Computed values

PET-OMAD-S (machine-learned potential) gives tetragonal BaAg2TlSe4 [I-42m] (remark: without LO-TO splitting) a highest optical phonon frequency at Γ of 190 cm-1.